(110) Fe$_2$RuRh surface in Fm-3m, No. 225, slab: large; the study of adsorption in BEEF-vdW (on RPBE's structures); spread of the adsorption energy of N over BEEF-vdW's ensemble: 0.29 eV; spread of the adsorption energy of O over BEEF-vdW's ensemble: 0.28 eV; spread of the adsorption energy of N less that of O over BEEF-vdW's ensemble: 0.19 eV